First-principles data

* ErIrGe2 [Immm, No. 71]: r²SCAN formation enthalpy -0.86 eV per atom
* PdInSb [F-43m, No. 216]: r²SCAN formation enthalpy -0.40 eV per atom